Calculated properties

At the hybrid DFT (HSE06) level, Rb2Cu2HfS4 (space group C222, No. 21) (+3% [001] uniaxial strain) shows a first-shell Hf bond distance (max.) of 2.381 Å and an average strain perpendicular to the loading direction of -0.578 %.

At the DFT (r2SCAN) level, Sc2Ru3Al (space group Cmmm) shows a formation energy per atom of -0.61 eV per atom.

According to Stillinger-Weber (force field), Hg2Zn3S5 (space group R3m) (+1% uniaxial strain along [11-20]) has a wavenumber of the lowest-lying optical phonon at the Brillouin zone centre (negative if imaginary) of 33.77 cm^-1.

At the vdW-DF2 level, Ca2P (space group R-3m) shows a volume per atom of 35.5 Å^3/atom.

At the DFT-PBEsol level, Sr3As2 (space group P-3m1, No. 164) shows a hole effective mass mh* harmonically averaged over directions of 0.255 m₀, a polycrystalline shear modulus in the Voigt-Reuss-Hill approximation of 17.51 GPa, an aggregate Young's modulus Y (VRH) of 45.22 GPa, a C11 of 67.75 GPa and a C12 of 30.94 GPa.

At the DFT-PBEsol level, Mo2Ru4RhAl (space group R-3m, No. 166) (remark: without LO-TO splitting) shows a highest-frequency Γ mode without LO–TO splitting of 446 cm^-1.

According to DFT (r2SCAN), AlB3Sb3As (space group Cm, No. 8) has a formation energy per atom of 0.24 eV per atom.

According to DFT-PBEsol, SnC (space group P42/mnm, No. 136) has an ω_max(Γ) of the simulation cell of 682.4 cm^-1.

According to DFT (LDA), VNiSi (space group C2/m, No. 12) has a D(E) averaged from about 0.2 eV below to about 0.2 eV above EF of 0.753 states/eV per atom.

According to PET-OMAD-S (machine-learned potential), Ca2Pt3Zn (space group R-3m, No. 166) has a C44 of 35.35 GPa, a Poisson's ratio (Hill) of 0.310, a polycrystalline longitudinal elastic wave velocity vl of 4.106 km s⁻¹, an aggregate shear-wave velocity VS of 2.155 km s⁻¹ and a ΘD (elastic) of 273.6 K.

At the DFT (r2SCAN) level, Rb2PtO2 (space group Immm, No. 71) shows a mass density of 7.270 g/cm^3, an average nearest-neighbour interatomic distance of 2.404 Å, an a of 3.241 Å, a unit-cell parameter b of 6.157 Å, a unit cell dimension c of 9.111 Å and an average nearest-neighbor distance at the 2-coordinate O site of 2.073 Å.

At the optPBE-vdW level, Cd8S2Te3Se3 (space group P1, No. 1) shows an electron effective mass m* of 0.06 m₀.